Formula, Case, Theory, Remark, Result
"atomic Cl adsorbed on bare Si(111), with adatoms and rest atoms (2×2)", coverage of 0.65 × 10¹⁴ cm⁻², r²SCAN+rVV10, "the gap nearly closes, so it's sensitive to the cell and method", d_min(Cl_ads-Si_surf) 2.09 Å
atomic Cl adsorbed on Si-terminated CoSi2(111) precovered with 8.1 Cl per nm², supercell area of 1.12 nm², rev-vdW-DF2, the surface itself rearranges, "d_min(Cl–Si), adsorbate Cl to surface Si 2.14 Å; d_min(Cl–Co), adsorbate Cl to surface Co 2.27 Å"